- hexagonal lanthanum(III) oxide, V_O-mediated S_O diffusion, path: the lowest for long-range travel within one plane, charge +2: HSE (remark: not checked against measurements) migration energy barrier 1.62 eV, ΔVm (> 0 if the migration barrier rises under compression) 7.9 Å³, ∂Em/∂ε_biax in the (001) plane, tensile strain positive -9 meV/%, min. dE_m/dε over orientations (uniaxial stress ∥ [100], tensile ε > 0) -61 meV/%, max. dE_m/dε over orientations (uniaxial stress ∥ [100], tensile ε > 0) 40 meV/%
- diffusion of the pair of substitutional Zn and a vacancy on Al sites along the Σ3 (112)[1-10] symmetric tilt grain boundary in CsCl-type IrAl: r²SCAN (remark: not checked against measurements) energy barrier to migration along [1-10] 2.25 eV, energy barrier to migration along [11-1] 3.05 eV, lowest activation energy for migration along the boundary minus that in the bulk -0.33 eV, migration barrier in the easiest direction minus the bulk's, plus the segregation energy 0.05 eV
- Au (gold) (Fm-3m), vacancy-assisted antimony migration, Au-site substitutional–vacancy pair, vacancy also on the Au site: optB86b-vdW on r2SCAN geometries (remark: not checked against measurements) migration energy for three-dimensional diffusion 0.64 eV, E_saddle,max (solute hops) − E_min (solute–vacancy pair) 0.47 eV, solute–vacancy binding enthalpy at 0 K (positive when the pair is bound) 0.19 eV
- Ta5N6 (P63/mcm), diffusion of interstitial nickel: HSE06 on r2SCAN geometries (remark: not checked against measurements; may be a little too low, as the path may rely on the cell's periodic images; a hybrid on so coarse a k-mesh is unreliable in a metal) migration energy in the (001) plane 2.94 eV
- diffusion of the pair of substitutional Sn and a vacancy on Al sites in bulk θ-CuAl2: r²SCAN (remark: not checked against measurements) activation energy for migration 0.80 eV
- ZrN (Fm-3m), Cr migration by the interstitial mechanism: PBEsol on r2SCAN geometries (remark: not checked against measurements) migration energy for three-dimensional diffusion 0.67 eV, dissolution energy of Cr at the rate-limiting saddle point (reference: bulk chromium) 8.08 eV
- TaN (tantalum mononitride) (P-6m2), diffusion of interstitial cadmium: RPBE on r2SCAN geometries (remark: not checked against measurements; a lower, disordered structure isn't counted) migration energy in the (001) plane 2.29 eV, upper-bound activation energy for migration in three dimensions 3.70 eV, dissolution energy of Cd at the rate-limiting saddle point (reference: bulk cadmium) 17.06 eV
- ZrC (zirconium monocarbide) (Fm-3m), diffusion of interstitial chromium: PBEsol on r2SCAN geometries (remark: not checked against measurements) migration energy for three-dimensional diffusion 1.18 eV, dissolution energy of Cr at the rate-limiting saddle point (reference: bulk chromium) 7.34 eV